First-principles data

formula, space group, case, method, length of the most stretched Ru–Ru bond at 0% tensile strain [Å], length of the most stretched Ru–Ru bond at 1% tensile strain [Å], length of the most stretched Ru–Ru bond at 2.5% tensile strain [Å], length of the most stretched Ru–Ru bond at 5% tensile strain [Å], length of the most stretched Ru–Ru bond at 7.5% tensile strain [Å]
Ru, P6_3/mmc, "under a constant hydrostatic pressure of 8 GPa, in tension along [0001], other stresses relaxed, stress and strain counted from the hydrostatic state", r²SCAN, 2.622, 2.637, 2.660, 2.699, 2.740